Calculated properties

r2SCAN run on Mg₂AuZn₃ (R3̄m, rhombohedral) (remark: metallic, and in good metals electrons carry most of the heat) finished: electronic thermal conductivity by Wiedemann Franz at 300 K = 77 W/(m K), bulk over shear modulus = 1.73, longitudinal sound speed = 4.63 km/s, transverse sound speed = 2.65 km/s, mean sound speed = 2.94 km/s, Debye temperature = 343 K, minimum lattice thermal conductivity = 0.85 W/(m K)